Calculated properties

We ran r²SCAN on a (100)-oriented surface of GaNiZr4 in I422 (10.0 Å thin film) and found that its computed band gap is 0.00 eV.
We ran WC on the In_Al defect in AlGeNi4 in Pmc2_1 (1/4 substitution) and found that its density of states within about 0.4 eV of the Fermi level is 0.555 states/eV per atom.
We ran MACE-MPA-0 (machine-learned potential) on the Te_As defect (site 1 of 2) in Al2AsP in C222 (1/12 substitution) and found that its substitution energy is 0.28 eV.
We ran r²SCAN on Ti3AlN2 in P63/mmc and found that its density of states within about 0.4 eV of the Fermi level is 0.444 states/eV per atom.
When a (110)-oriented surface of AlNiSc2 in P4/mmm (6.8 Å thin film) is calculated with r²SCAN, the density of states within about 0.2 eV of the Fermi level is 0.773 states/eV per atom.
When a (001)-oriented surface of Ni2YZn4 in P4_2/mnm (10.1 Å thin film) is calculated with optPBE-vdW, the work function is 4.37 eV.
When a slab model of the (0001) surface of CoPd (roughly 8 Å in thickness, a {111} face of the cubic parent, outermost palladium substituted with ruthenium) is calculated with PBEsol+SOC, the work function is 5.28 eV.
We ran r²SCAN on LaMnP2Ru in I-4m2 and found that its density of states within about 0.4 eV of the Fermi level is 0.657 states/eV per atom.
When a (10-10)-oriented surface of beta-F6Na2Th (15.6 Å thin film) is calculated with OFR2 (remark: doubtful: it includes the strain energy of another functional's geometry), the surface energy is 0.33 J/m2.
When the S_Se defect (next to 3 Be and 1 Mg) in Be2MgSe3 in Cc (16.7% S doping) is calculated with PBEsol, the computed widest gap near the Fermi level is 2.460 eV and the computed gap between filled and empty levels is 2.460 eV.
We ran PBEsol on AgI2In4LiSe6 in P1 and found that its mean electron mass is 0.16 m_e.
When Ca4PbTe5 in I4/mmm is calculated with r²SCAN, the volume is 33.1 Å³/atom.
We ran LDA on a neutral Ti-on-Mo antisite (site 1 of 4) in TiNbMo6 in Amm2 (32-atom cell, from the pure elements) (remark: doubtful: it includes the strain energy of another functional's geometry) and found that its defect formation energy is -0.15 eV.
We ran PBEsol on AuBaGa2 in Cmcm and found that its density of states within about 0.2 eV of the Fermi level is 0.443 states/eV per atom, its shear modulus (Hill average) is 22.00 GPa, its Young's modulus (Hill average) is 57.81 GPa, its Poisson's ratio (Hill average) is 0.314, its longitudinal speed of sound in a polycrystal is 3.140 km/s and its transverse speed of sound in a polycrystal is 1.634 km/s.
When AlCuNiTi in F-43m is calculated with PBEsol, the lowest optical phonon at the zone centre (negative if imaginary) is 132.4 cm⁻¹.
When S substituting for Se (next to 4 Cr) in MgCr5Se8 in I-4m2 (1 in 16) is calculated with r²SCAN, the substitution energy is -0.27 eV.